First-principles data

| Crystal | Functional | Reactant W-Cl distance to the leaving group [Å] | Summed Wiberg-Mayer bond order to the departing ligand | Relaxed force constant of the breaking bond [N/m] | Bader charge of the leaving ligand in the reactant [e] | Electronic dissociation energy to unrelaxed fragments [kJ mol⁻¹] |
|---|---|---|---|---|---|---|
| gas-phase reaction WCl5(NH2) → WCl4(NH2) + Cl | PBE0-D3(BJ) | 2.311 | 0.89 | 212 | -0.49 | 290 |